First-principles data

Calculations on intermetallic Li₂LaCu (F4̄3m) with DFT (PBEsol) yield a net spin moment of 0.00 μB per atom. Calculations on intermetallic Pd₆AuCd (P6̄m2) with DFT (r2SCAN) yield a formation energy from the elements of -0.17 eV atom⁻¹. With r2SCANh, we obtain for KSrSb (Pnma) a computed minimum vertical gap between the valence and conduction bands of 2.33 eV, a mass density of 3.44 g/cc and an energy above the convex hull of competing phases of -45 meV per atom. With DFT (r2SCAN), we obtain for aluminum chromium selenide (Al₂CrSe₄) (P4₂/mnm) a maximum atomic magnetic moment μ_max of 3.58 μB, a μ_0M_s of 0.26 T and an energy by which FM order is favored over the best competing order of 3 meV per magnetic atom. With DFT (LDA), we obtain for Ca₂NF (I4₁/amd) (compare: mixture) a volume in the local-density approximation of 14.30 Å^3/atom and a LDA formation energy of -2.344 eV atom⁻¹. With HSEsol, we obtain for magnesium zinc phosphide (Mg₂ZnP₂) (P2₁/c) a V/N of 18.0 Å^3/atom. Calculations on K₂Cu₂TeO₆ (C2/m) with DFT (r2SCAN) yield a V/N of 14.3 Å^3/atom. With hybrid DFT (HSE06), we obtain for potassium lanthanum tungsten oxide (KLaW₂O₈) (P4/nnc) a formation energy from the elements of -2.57 eV atom⁻¹.